- Sr2RuAuN (space group P4/mmm): r2SCAN G-modulus 39.1 GPa, Young's modulus 100 GPa, Poisson coefficient 0.28, mass density 7.36 g/cc, bulk modulus of elasticity 67.5 GPa, elastic anisotropy (universal index) 2.6